Simulation summary

Q: What does the study of a defect (r²SCAN, against HSE06's band edges, with one trapped carrier's self-interaction removed) give for the point defect Ge_Ti in tialite (Al2TiO5)?
A: The defect formation energy for a midgap Fermi level, minimized over the allowed atomic chemical potentials is 0.32 eV and the defect formation energy at mid-gap on the lowest-energy site under the most favorable growth conditions is 0.32 eV.

Task: estimate the r²SCAN+rVV10 result for CuPt-ordered InSb0.5As0.5 (R3m).
Answer: magnetization M 0.00 Bohr magnetons per atom

Q: What does HSE06+TS (on r²SCAN+rVV10's structures) give for β-HfNBr (R-3m) (scheme: MBD-FI, parts: layers)?
A: The interlayer binding energy at the HSE06+TS level is 21.2 meV/Å^2.

Task: estimate the r²SCAN result for the CdSnBi2(211) surface (I-42d).
Answer: specific surface energy 0.34 J m-2

Q: What does HSE06 with spin-orbit coupling where it matters, at 300 K give for ordered GeTe0.8S0.2 (Imm2)?
A: The HSE06 density-of-states hole mass m_dh is 0.28 mₑ.

Q: What does r²SCAN give for the PdV2O6(010) surface (P-1)?
A: The VBM depth below vacuum is 6.85 eV.

Q: What does r²SCAN give for TiNb7 (I4/mmm)?
A: The calculated band gap is 0.00 eV.
Experimentally, Nb0.875Ti0.125 (alloy, Im-3m) has a band gap of 0 eV (a metal, no gap).

Task: estimate the r²SCAN result for Ag24CuSb7O32 (P1).
Answer: modulus of rigidity 20 GPa and modulus of elasticity in tension 57 GPa